First-principles data

With r²SCAN, we obtain for LiY₃Zn₄ (Im3̄m) a shear modulus μ of 37 GPa and a modulus of elasticity in tension of 92 GPa. With r²SCAN, we obtain for V₄CoNi₃Cu₄ (P1̄) a shear modulus μ of 67 GPa and a modulus of elasticity in tension of 178 GPa.